titanium-doped o-Hf0.25Zr0.75O2 (Pbcn), dopant content 3.12% of cation sites, stress-free, one quasi-random Zr24Hf7TiO64 cell by r2SCAN+rVV10 (remark: not checked against measurements) -> energy relative to the polar Pca21 phase 87.7 meV per formula unit
the reactant complex of the gas-phase oxidative addition Pt(CH3)2 + HBr → PtH(CH3)2Br, singlet by ωB97X-D3(BJ) -> Br-H distance (bond that the reaction breaks) 1.43 Å, Br-H Mayer bond order (bond that the reaction breaks) 0.95, Pt-Br distance (bond that the reaction forms) 2.58 Å, Pt-Br Mayer bond order (bond that the reaction forms) 0.36, Pt-H distance (bond that the reaction forms) 3.18 Å, Pt-H Mayer bond order (bond that the reaction forms) 0.00
C-type La2O3, hydrogen-on-oxygen substitution (H_O), with the pure elements as reservoirs by rev-vdW-DF2 with HSE06 band edges (remark: not checked against measurements) -> formation energy with Fermi level in mid gap 3.85 eV, most stable charge with Fermi level in mid gap 1 e
elementary step Rh(CH2CHCH2)3* → Rh(CH2CHCH2)2* + CH2CHCH2* on Rh(211) at an O precoverage of 7.9 nm⁻², 1.78 nm² cell by harmonic transition-state theory on RPBE//rev-vdW-DF2 (remark: may be too fast, as any rise to the separated fragments isn't counted) -> log10 of the reaction probability per collision from the gas (300 °C, if the layer doesn't block it) -15.9
amorphous In-Ga-Zn oxide (In:Ga:Zn = 1:4:1), O atom (bonded to 3 Ga; 2.69 Å from the defect) at an O vacancy (charge +2; the missing O was bonded to 1 In, 1 Ga and 1 Zn; nearest metals Ga at 2.4 Å, Zn at 2.6 Å, In at 2.6 Å, Ga at 2.8 Å and Ga at 2.9 Å) by LAK on r2SCAN geometries (remark: such values missed their lab check; a learned potential made the glass) -> quadrupole coupling C_Q of ¹⁷O 6.49 MHz
non-crystalline Ga-Zn oxide of metal composition Ga:Zn = 1:2, Ga atom (bonded to 4 O; 2.67 Å from the defect) at interstitial H (charge -1; as a hydroxyl; nearest metals Zn at 2.2 Å, Zn at 2.4 Å, Zn at 2.5 Å, Zn at 2.6 Å and Zn at 2.7 Å) by DFT (r2SCAN) (remark: such values missed their lab check; a learned potential made the glass; metals trap two of the electrons, and in HSE06 such forms are almost never as stable as charge +1; includes a lasting rearrangement of the glass) -> quadrupole coupling C_Q of ⁷¹Ga 16.2 MHz, field-gradient asymmetry η 0.57
amorphous SiC:H dielectric whose H atomic fraction is 42% (represented by Si40C44H60), reaction Si-CH3 + CH3OH → Si-OCH3 + CH4 of one molecule with one Si-CH3 bond, at one 1.86 Å bond picked as typical, with the attacked Si bonded to 4 C, and the leaving C to 3 H and 1 Si at angles of 107°, 113° and 114° to the bond by rev-vdW-DF2 on r2SCAN+rVV10 geometries (remark: barely checked against measurements; the glass is a bond-switching model; probably about 0.2 eV too low, to judge by coupled cluster on molecules) -> transition-state energy (relative to the free gas and the empty glass) 2.78 eV, activation barrier (from the molecule's lowest state beside the bond) 2.42 eV
AlH(CH3)2 on Al/Ir-terminated IrAl(110) in the presence of preadsorbed CH3 (7.8 × 10¹⁴ cm⁻²), 1.02 nm² cell by rev-vdW-DF2 (remark: this method missed its lab check on clean surfaces; an adsorbed state may be short-lived) -> adsorption energy (negative if bound) -0.53 eV
pristine bixbyite-type In2O3(111), C atom (bonded to 3 H and N; C-N 1.44 Å) of intact adsorbed HfCp(NMe2)3, coverage 0.56 per nm² by r2SCAN+rVV10 (remark: at best metastable, as a reacted form is lower) -> shortest bond length C-H 1.09 Å, longest bond length C-H 1.10 Å, height above the adsorbate-free surface's top heavy atom 2.7 Å
Cl/4H-SiC(11-20) at 11.2 Cl per nm², starting from the bare surface, removal of one surface atom as CCl4(g), 1.07 nm² cell by r2SCAN+rVV10 (remark: not checked against measurements; a rebuilt layer, which a real surface needn't reach; an upper bound) -> removal energy (at the easiest site found, with any ligands taken from the surface) 8.50 eV
monoclinic ZrO2 (P21/c), N on O's site, on the O site with 3 Zr neighbours at a mean 2.09 Å, net spin 1 μB at charge +2 and 0 μB at charge +1, in a metastable form at charge +2 by DD-r2SCAN (remark: one charge is never the lowest (negative U); such values missed their lab check) -> emission width at 0 K (electron capture at charge +2) 0.62 eV
alpha-Al2O3, vacancy-lanthanum pair (Va_O–La_Al), net spin 1 μB at charge +3 and 0 μB at charge +2 by HISS + one-dimensional multiphonon theory with HSE06 coupling (remark: the repulsion is overstated; such values missed their lab check badly, and real capture can be far faster) -> direct multiphonon capture cross-section at 300 K (hole capture at charge +2) 2.4e-22 cm²
F loss from SiF4* to form SiF3* and F* on the Si-terminated (112) facet of tetragonal-phase WSi2 already carrying 14.5 Si adatoms per nm², 1.24 nm² cell by optB88-vdW//rev-vdW-DF2 (remark: the same calculation in rev-vdW-DF2 missed its lab check on clean surfaces' barriers; an adsorbed state may be short-lived; the barrier may be far too high, as the path may not begin at the reactant's lowest pose; the search may have missed a lower arrangement of the layer; DFT didn't follow the whole path) -> activation barrier from the adsorbed reactant 0.68 eV
InSb (space group F-43m) doped with 4.5×10²⁰ cm⁻³ Al occupying 3.12% of the In sublattice, periodic array of neutral dopants, at the undoped r2SCAN+rVV10 lattice, no spin-orbit coupling by DFT (r2SCAN) (remark: not checked against measurements) -> theoretical band gap of the undoped host 0.106 eV, theoretical gap between the doped cell's filled and empty bands (at the sampled k-points) 0.129 eV
bare Ge(111), with adatoms and rest atoms (2×2), etch step CF3I(g) → CF3 (on 1 Ge) + I (on 1 Ge) (CF3I breaking its C-I bond), 1.66 nm² cell by r2SCAN+rVV10 -> I-C distance at the transition state (a bond that the reaction breaks) 2.71 Å
wurtzite GaN (P63mc), Ge on Ga's site next to interstitial N, net spin 2 μB at charge +2 and 1 μB at charge +1 by DD-r2SCAN (remark: the pair isn't bound at some charges) -> mass-weighted displacement ΔQ between the charge states (+2/+1) 1.68 amu^½ Å, largest displacement of an atom between the charge states (+2/+1) 0.10 Å